Calculated properties

formula, symmetry, method, E_f [eV per atom]
barium iridium gallium germanide (BaIr2Ga4Ge), I4/mcm, DFT (r2SCAN), -0.20
cadmium manganese oxide (Cd5Mn2O8), Immm, r²SCAN+U, -1.52